crystal & space group & theory & remark & energy relative to the composition-weighted average of Sn₂GeSi and Pb₂GeSi in their Pmm2 forms [meV atom⁻¹] \\
\hline
SnPb3Ge2Si2 & Fmm2 & r2SCAN+SOC & doubtful: it includes the strain energy of another functional's geometry & 24.06 \\